With SevenNet-l3i5 (machine-learned potential), we obtain for Ti2Co2NiSi4 in P3m1 a compression modulus of 145 GPa.

With MACE-MPA-0+D3(BJ) (machine-learned potential), we obtain for WMo2S3Se3 in Cm, #8 a compression modulus of 71 GPa.